DFT results

## Nb2MoReSeS7, sheet, +3% biaxial strain in its plane
revPBE results
remark: doubtful
WF: 5.4 eV

## cubic perovskite SnCaO₃
r²SCAN results
formation energy per atom: -2.4 eV per atom

## PtFe [R3̄m], AFM stacking of FM (0001) layers
GGA-PBE results
total magnetic moment per atom: 0.0 μB per atom
measured: PtFe (L1_0, P4/mmm): saturation moment per atom 1.7 μB (approximate value, magnetometry)

## Al₂ZnP₂I₂ [C2]
MACE-MPA-0 (machine-learned potential) results
remark: without LO-TO splitting
highest-frequency Γ mode without LO–TO splitting: 437 cm-1